[r²SCAN-D4//ωB97X-D3(BJ)] gas-phase dissociative electron attachment e⁻ + Ti(NMe2)3(O2CH) → Ti(NMe2)2(O2CH)⁻ + NMe2 (remark: not checked against measurements; a ground state's spin is unsure): thermochemical threshold energy at 0 K = 2.92 eV
[CCSD(T)//ωB97X-D3(BJ)] gas-phase ion-pair formation e⁻ + SnMe2(OMe)2 → SnMe(OMe)2⁺ + CH3⁻ + e⁻ (remark: not checked against measurements): thermochemical threshold energy at 0 K = 9.86 eV
[CCSD(T)//ωB97X-D3(BJ)] the gas-phase dissociative electron attachment e⁻ + SbMe2(NEtMe) → SbMe(NEtMe)⁻ + CH3 (remark: not checked against measurements): thermochemical threshold energy at 0 K = 1.46 eV
[CCSD(T)//ωB97X-D3(BJ)] gas-phase electron-impact dissociative ionization e + TaF₅(AsH₃) → TaF₄(AsH₃)⁺ + F + 2e (remark: not checked against measurements): thermochemical threshold energy at 0 K = 12.84 eV
[PBE0-D3(BJ)//ωB97X-D3(BJ)] gas-phase dissociative ionization e⁻ + MnCp(CO)(OH2) → MnCp(OH2)⁺ + CO + 2 e⁻ (remark: not checked against measurements; a ground state's spin is unsure): thermochemical threshold energy at 0 K = 6.09 eV
[B2GP-PLYP-D3(BJ)//ωB97X-D3(BJ)] gas-phase ion-pair formation e⁻ + Zr(OMe)3(OSiMe3) → Zr(OMe)2(OSiMe3)⁺ (rearranged) + OCH3⁻ + e⁻ (remark: not checked against measurements): thermochemical threshold energy at 0 K = 9.04 eV
[ωB97M-V//ωB97X-D3(BJ)] the gas-phase dissociative ionization e⁻ + MnCp(CO)(N2) → Mn(CO)(N2) + Cp⁺ + 2 e⁻ (remark: not checked against measurements; far from the other functionals; a ground state's spin is unsure): thermochemical threshold energy at 0 K = 11.97 eV
[ωB97M-V//ωB97X-D3(BJ)] gas-phase dissociative ionization e⁻ + AlH(SMe) → AlH + SMe⁺ (rearranged) + 2 e⁻ (remark: not checked against measurements): thermochemical threshold energy at 0 K = 10.09 eV
[B2GP-PLYP-D3(BJ)//ωB97X-D3(BJ)] gas-phase ion-pair formation e⁻ + ScCl2(OSiMe3) → ScCl2⁺ + OSiMe3⁻ + e⁻ (remark: not checked against measurements): thermochemical threshold energy at 0 K = 10.16 eV
[PBE0-D3(BJ)//ωB97X-D3(BJ)] the gas-phase dissociative electron attachment e⁻ + VCl3(NEt2) → VCl2(NEt2) + Cl⁻ (remark: not checked against measurements; a structure keeps a stray imaginary mode): thermochemical threshold energy at 0 K = -0.20 eV
[r²SCAN-D4//ωB97X-D3(BJ)] gas-phase ion-pair formation e⁻ + SiCl3(iPr-amd) → SiCl3⁻ + iPr-amd⁺ (rearranged) + e⁻, iPr-amd: N,N'-diisopropylacetamidinato (remark: not checked against measurements): thermochemical threshold energy at 0 K = 6.89 eV
[ωB97M-V//ωB97X-D3(BJ)] gas-phase dissociative ionization e⁻ + Sc(NMe2)3 → Sc(NMe2)2 + NMe2⁺ (rearranged) + 2 e⁻ (remark: not checked against measurements): thermochemical threshold energy at 0 K = 9.52 eV
[r²SCAN-D4//ωB97X-D3(BJ)] gas-phase dissociative electron attachment e⁻ + Te(NH2)(NEt2) → Te(NEt2)⁻ + NH2 (remark: not checked against measurements): thermochemical threshold energy at 0 K = 0.40 eV
[CCSD(T)//ωB97X-D3(BJ)] gas-phase ion-pair formation e⁻ + CuCp(OH2) → CuCp⁻ + H2O⁺ + e⁻ (remark: not checked against measurements; a structure keeps a stray imaginary mode): thermochemical threshold energy at 0 K = 12.73 eV
[PBE0-D3(BJ)//ωB97X-D3(BJ)] the gas-phase dissociative ionization e⁻ + ZrH(vinyl)3 → ZrH(vinyl)2⁺ + C2H3 + 2 e⁻ (remark: not checked against measurements): thermochemical threshold energy at 0 K = 9.54 eV
[B2GP-PLYP-D3(BJ)//ωB97X-D3(BJ)] gas-phase ion-pair formation e⁻ + BMe2(acac) → BMe(acac)⁺ + CH3⁻ + e⁻, acac: acetylacetonato (remark: not checked against measurements): thermochemical threshold energy at 0 K = 8.03 eV